Simulation summary

formula & method & energy above the strain-free binary end members [meV per cation] \\
\hline
C-doped Al34Ga12In2N48 under +2% strain & HSE (32% exact exchange) & 38 \\
C-doped Al32Ga12In4N48 under +2% strain & HSE (32% exact exchange) & 58 \\
Sn-doped Al28Ga20N48 under +2% strain & HSE (32% exact exchange) & 17 \\
Se in Al39Ga9N48 at +0.5% strain & HSE (32% exact exchange) & 4 \\
S impurity in Al39Ga4In5N48 & HSE (32% exact exchange) & 61 \\
C impurity in Al40Ga6In2N48 & HSE (32% exact exchange) & 30 \\
Sn-doped Al20Ga28N48 under +2% strain & HSE (32% exact exchange) & 15 \\
C in Al30Ga18N48 & HSE (32% exact exchange) & 10 \\
Sn-doped Al20Ga26B2N48 under −1.5% strain & HSE (32% exact exchange) & 111 \\
O impurity in Al42Ga5In1N48 & HSE (32% exact exchange) & 16 \\
Sn in Al30Ga16B2N48 & HSE (32% exact exchange) & 83 \\
C in Al22Ga22B4N48 & HSE (32% exact exchange) & 162 \\
C-doped Al16Ga30B2N48 under −1.05% strain & HSE (32% exact exchange) & 92 \\
S in Al32Ga16N48 at −1% strain & HSE (32% exact exchange) & 25 \\
O in Al38Ga9In1N48 & HSE (32% exact exchange) & 17 \\
Sn-doped Al12Ga36N48 under +1% strain & HSE (32% exact exchange) & 2 \\
Se impurity in Al34Ga14N48 & HSE (32% exact exchange) & 9 \\
Sn-doped Al42Ga6N48 under −1% strain & HSE (32% exact exchange) & 18 \\